{"formula": "an isolated pair of neutral S atoms", "case": "lowest electronic state found, relative to the separate atoms", "xc": "scalar-relativistic CCSD(T)", "remark": "not checked against measurements", "interaction energy (0.15 Å apart) [eV]": 9262.0, "interaction energy (0.2 Å apart) [eV]": 5342.6, "interaction energy (0.25 Å apart) [eV]": 3358.6, "interaction energy (0.3 Å apart) [eV]": 2280.6, "interaction energy (0.35 Å apart) [eV]": 1659.5, "interaction energy (0.4 Å apart) [eV]": 1205.9}
{"formula": "I–Ir pair (neutral atoms, isolated)", "case": "lowest electronic state found, relative to the separate atoms", "xc": "scalar-relativistic r2SCAN", "remark": "not checked against measurements", "interaction energy (0.9 Å apart) [eV]": 513.6, "interaction energy (1 Å apart) [eV]": 325.2, "interaction energy (1.1 Å apart) [eV]": 208.5}